Simulation summary

- Sb₂Se₃ (antimony selenide) in #166: r²SCAN+rVV10 energy cost of exfoliation per unit area (ΔE_exf) 19.7 meV/Å^2, exfoliation energy 55 meV per atom, single-layer ionization energy (IE) 5.59 eV
- MgCd3S4 in P-43m, Li on Cd's site: HSE06 (-1/+1) level relative to the valence band maximum 0.58 eV, (-1/+1) level's depth below the conduction band minimum 2.12 eV
- Mg5Te4Se in P3m1, (10-10) surface, ending in Mg5Te3Se2 over Mg5Te5, from the bulk band edges: HSE06 valence band maximum below the vacuum level 6.14 eV
- Hg₀.₇₃₃Ti₀.₂₆₇Se in #216, random solid solution: r²SCAN+rVV10 (remark: The cell didn't keep the structure that is given, since its atoms moved up to 1.5 Å from their sites, so its values are those of a distorted form) E_form -0.42 eV per atom
- Gd2Si2O7 in P-1, (010) surface, ending in O (out of 3 O) over O, 2 O (out of 3 O) and Si: r2SCAN O surface-atom displacement along the outward normal, referenced to the slab center -0.70 Å
- 4H-silicon carbide in #186, fluorine-carbon pair (Fᵢ–Cᵢ): HSE06 (remark: the host may rearrange around C_i–F_i(+3)) binding energy of the complex (EF at the VBM, positive = bound) 1.74 eV
- RbMoO₃(IO₃) (rubidium molybdenyl iodate) in #33, missing oxygen atom (v(O)), Wyckoff site 4a, x = 0.06, y = 0.52, z = 0.97: HSE06 (remark: further charges may be stable) (+1/+2) level relative to the valence band maximum 2.57 eV, (+1/+2) level's depth below the conduction band minimum 1.19 eV
- N2 O3 Zr3 in #8, zirconium self-interstitial (Zrᵢ): r²SCAN with HSE06 band edges (remark: further charges may be stable) (+3/+4) level relative to the valence band maximum 2.32 eV, (+3/+4) level's depth below the conduction band minimum 1.56 eV, (+2/+3) level relative to the valence band maximum 2.59 eV, (+2/+3) level's depth below the conduction band minimum 1.29 eV
- ordered Na₀.₅Li₁.₅Ge (100) surface in #62, Na-terminated, with Li beneath: r2SCAN Na surface-atom displacement along the outward normal, referenced to the slab center -0.33 Å
- ordered Hf₀.₅Zr₀.₅O₂ in #65, hafnium self-interstitial (Hfᵢ): HSE06 (-1/0) level relative to the valence band maximum 4.83 eV, (-1/0) level's depth below the conduction band minimum 0.48 eV
- Ba2Al6O11 in Pnnm, O migration by the vacancy mechanism, charge: -2, path: the easiest: HSE06 on a learned potential's paths migration barrier 1.42 eV
- Sc2V3O8 in P-1, (01-1) surface, ending in O over O and ScV, from the bulk band edges: r²SCAN+U valence band maximum below the vacuum level 5.20 eV
- ordered Ga₀.₇₅Al₀.₂₅P in #121, silicon-for-aluminum substitution (Si(Al)): r²SCAN with HSE06 band edges (0/+1) level relative to the valence band maximum 2.24 eV, (0/+1) level's depth below the conduction band minimum 0.04 eV
- GaSe₀.₂₅S₀.₇₅ in #194, random solid solution: r²SCAN+rVV10 E_form -0.75 eV per atom
- monoclinic HfO2 in P21/c, vacancy of O next to a vacancy of O: PBE0 (+3/+4) level relative to the valence band maximum 3.53 eV, (+2/+3) level relative to the valence band maximum 3.84 eV, (+1/+2) level relative to the valence band maximum 4.00 eV, (0/+1) level relative to the valence band maximum 4.50 eV, (-1/0) level relative to the valence band maximum 5.30 eV, (-2/-1) level relative to the valence band maximum 5.69 eV
- Ba2 Nb5 O9 in #123, neutral missing niobium atom (v(Nb)), Wyckoff position 2h (0.5, 0.5, 0.34), in the Nb-rich limit: r2SCAN E_form 2.26 eV
- bixbyite yttrium oxide, vacancy-calcium pair (v(Y)–Ca(Y)): PBE0 (remark: the host may rearrange around Ca_Y–v_Y(-1)) (-3/-1) level relative to the valence band maximum 2.59 eV
- B1 La1 Pt2 (101̄0) surface in #180, terminated by 2 Pt, with LaB beneath: r2SCAN electron work function 3.96 eV
- K3BS3 in P21/c, (001) surface, ending in K over KS: r²SCAN+rVV10 K surface-atom displacement along the outward normal, referenced to the slab center -0.07 Å
- Ga7AlSb8 in F-43m, Si on Ga's site, site 4a at 0 0 0: r²SCAN+rVV10 with HSE06 band edges (0/+1) level relative to the valence band maximum 0.92 eV, (0/+1) level's depth below the conduction band minimum 0.01 eV
- Zn5Te4S in Imm2, Li on Zn's site, site 2a at 0 0 0, in the growth that favours it most: r²SCAN+rVV10 with HSE06 band edges ΔHf (EF = E_VBM + Eg/2) -0.49 eV
- ordered FeTe₀.₅Se₀.₅ in #99: r²SCAN+rVV10 layer height h from lowest to highest nucleus 3.43 Å, lattice strain on going from bulk to free-standing monolayer 0.0 %, bulk interlayer spacing 6.10 Å, shortest interatomic distance between layers 3.82 Å
- Sr2Bi2O7 in Imma, (001) surface, ending in half a plane of O over half a plane of Sr2Bi2, half a plane of O and O: r2SCAN electron work function 5.58 eV
- chalcopyrite CuGaS2 in I-42d, (102) surface, ending in CuGaS2 over CuGaS2, from the bulk band edges: r2SCAN conduction band minimum below the vacuum level 4.06 eV
- cubic zinc telluride, zinc on the tellurium site (Zn(Te)): HSE06 (-2/-1) level relative to the valence band maximum 1.99 eV, (-2/-1) level's depth below the conduction band minimum 0.33 eV
- As1 F7 Pb1 (101) surface in #2, F-terminated, with a half layer of F, a half layer of F, AsF, F and F beneath, from the bulk band edges: r²SCAN+rVV10 valence band maximum below the vacuum level 9.74 eV
- Ba2 Ga1 In1 O5 in #74, nitrogen-for-oxygen substitution (N(O)), multiplicity 4, Wyckoff letter c, fractional position 0.25, 0.25, 0.25: r²SCAN with HSE06 band edges (-1/0) level relative to the valence band maximum 1.35 eV, (-1/0) level's depth below the conduction band minimum 1.56 eV
- ordered MgTe₀.₅S₀.₅ in #156, fluorine-for-sulfur substitution (F(S)), under the most favorable growth conditions for the defect: r²SCAN+rVV10 with HSE06 band edges ΔHf (EF = E_VBM + Eg/2) 0.82 eV
- Mg2TiO4 in P4122, interstitial Ti: HSE06 (remark: further charges may be stable) (0/+1) level relative to the valence band maximum 5.21 eV, (0/+1) level's depth below the conduction band minimum 0.02 eV
- Ba2 Co1 O6 U1 (111) surface in #225, terminated by a half layer of Co, with BaO₃ beneath, from the bulk band edges: r²SCAN+U conduction band minimum below the vacuum level 2.68 eV
- B4 Mn3 in #71, Ir at infinite dilution: r2SCAN (remark: it replaces Mn; with a chemical potential of -0.86 eV for the replaced atom) solution enthalpy referenced to the pure solute element 0.02 eV
- wurtzite GaN in P63mc, Cd on Ga's site next to a vacancy of Ga: HSE06 (remark: Cd_Ga–v_Ga(+2) can rearrange into a lower defect; the host may rearrange around Cd_Ga–v_Ga(+2); Cd_Ga–v_Ga can rearrange into a lower defect) binding energy of the complex (Cd(Ga)⁺¹ + v(Ga)⁺¹ → (Cd(Ga)–v(Ga))⁺², positive = bound) 2.14 eV